isolated neutral Cd–Ba diatomic system, lowest electronic state found, unrestricted calculation
functional: scalar-relativistic r2SCAN
net number of unpaired spins (2.6 Å apart): 2
net number of unpaired spins (2.8 Å apart): 2
net number of unpaired spins (3 Å apart): 2
net number of unpaired spins (3.25 Å apart): 2

gaseous W(N2), name: (dinitrogen)tungsten
functional: ωB97M-V//ωB97X-D3(BJ)
remark: not checked against measurements; includes a large, rough spin-orbit shift; a ground state's spin is unsure
vertical ionization energy: 7.13 eV
adiabatic ionization energy: 7.10 eV
vertical electron affinity: 0.45 eV

TaN(10-11) surface reaction Ta(NH)Br4* → TaNBr4* + H* (ε phase, N-terminated slab)
functional: harmonic transition-state theory on optB88-vdW//rev-vdW-DF2
remark: the same calculation in rev-vdW-DF2 missed its lab check on barriers
log10 of the forward rate constant in s⁻¹ (200 °C): 3.6
log10 of the forward rate constant in s⁻¹ (300 °C): 5.3
log10 of the forward rate constant in s⁻¹ (400 °C): 6.5
log10 of the backward rate constant in s⁻¹ (300 °C, per site at unit coverages): -3.5

low-density amorphous InGaZnO4 (5.24 g/cm³), O atom (bonded to 1 In and 2 Zn; to 1 In and 3 Zn without the defect; 3.31 Å from the defect) at an O vacancy (charge +2; the missing O was bonded to 2 In and 2 Zn; nearest metals Zn at 2.3 Å, In at 2.5 Å, Zn at 3.1 Å, Ga at 3.3 Å and In at 3.3 Å)
functional: r2SCAN
remark: not checked against measurements; a learned potential made the glass; without the cell's charged background, about 0.2 eV higher per unit of positive charge; with the core hole its sign may differ
initial-state O 1s binding-energy shift (relative to its element's mean in the defect-free film): -0.27 eV
initial-state O 1s binding-energy shift (relative to the same atom without the defect): -0.23 eV

an O vacancy near the interface of amorphous SiO2 on amorphous InGaZnO4, 6.4 Å into the amorphous InGaZnO4 from interface 1, at a site bonded to 1 Ga + 1 In + 1 Zn
functional: TASK
remark: one site in one model; a metastable level in HSE06; the same calculation in HSE06 missed its lab check
transition level above valence band of amorphous InGaZnO4 (+1/0): 1.37 eV

4H-SiC, N interstitial (N(i)), 4H polytype, charge 0, spin 1/2, about Cs symmetry, nucleus: C with 1 N at 1.37 Å and 2 Si at 1.79 Å, with the most spin
functional: DD-PBE0 on HSE06 geometries
isotropic ¹³C hyperfine coupling a: 57.3 MHz
axial ¹³C hyperfine coupling b (A∥ = a + 2b): 63.0 MHz
net spin on the atom (in its Voronoi cell): 0.646 electrons

H3PO4-mediated Si–N bond cleavage in the Si(NH2)2F-NHSiH3 cluster model of SiN_x in water, 4 added explicit waters, c(etchant) = 1 mol/L, along the associative path
functional: ωB97M-V/C-PCM//B3LYP-D4
remark: this method missed its lab check; in ωB97M-V/SMD it lies below a neighboring minimum, so is no barrier from that side
Gibbs energy of the fourth transition state relative to the separated reactants (H transfer, 25 °C): -60.5 kJ/mol

(001)-oriented monoclinic HfO2 on amorphous SiO2, Si atom (bonded to 4 O at 1.59 to 1.67 Å; 3.2 Å from the defect's centre; 1.2 Å into the amorphous SiO2 from the interface) at interstitial Hf (charge +4; 1.4 Å into the amorphous SiO2 from the interface) in a stack
functional: HSE06 ΔSCF
remark: atoms' shifts narrowly missed their lab check; one small model of the interface; includes a wider rearrangement of the stack; atoms move off their sites; the frozen core made Si's shifts 12% too large in test molecules
core-level Si 2p binding-energy shift (relative to the same atom without the defect): 1.20 eV